DFT results

1. gallium zinc oxide (amorphous, 1 Ga per 5 Zn), O atom (bonded to 4 Zn at 1.88 to 2.07 Å), no defects, quench #7: LAK on r2SCAN geometries (remark: such values missed their lab check; a learned potential made the glass) C_Q(¹⁷O) 2.77 MHz
2. indium zinc oxide (amorphous, 2 In per 1 Zn), O atom (bonded to 3 In and 1 Zn; 2.74 Å from the defect) at an O vacancy with one H 2.5 Å away (charge -1; as H on metal; the missing O was bonded to 4 In; the metals nearest to the vacant site are In at 1.6 Å, In at 1.9 Å, In at 2.4 Å, In at 2.6 Å and Zn at 3.6 Å): HSE06 on r2SCAN geometries (remark: such values missed their lab check; a learned potential made the glass; it may ionize in a larger cell; metals trap two of the electrons, and in HSE06 such forms are almost never as stable as charge +1) C_Q(¹⁷O) -3.19 MHz